First-principles data

Q: What does PET-OMat-S (machine-learned potential) give for a two-dimensional structure of Ge2PBr (uniaxially strained by +2.4% along a shortest lattice vector, transverse dimensions unchanged)?
A: The total energy per atom referenced to zero strain is 2.969 meV per atom and the uniaxial stress (tension positive) is 1.746 N/m.

Task: estimate the DFT-PBEsol result for Ni5Ge3 (C2/c).
Answer: shortest Ni nearest-neighbour distance 2.331 Å and d_max from Ni to its first coordination shell 2.855 Å

Task: estimate the rVV10 result for hexagonal boron nitride (-2.4% strain along [1-100], no Poisson relaxation).
Answer: total energy per atom referenced to zero strain 14.65 meV per atom and applied uniaxial stress (σ > 0 for tension) -21.75 GPa

Task: estimate the DFT-PBE result for Co2PtNi (Pmmm).
Answer: lowest q = 0 optical phonon frequency ν_opt (minus sign if imaginary) 112.8 cm-1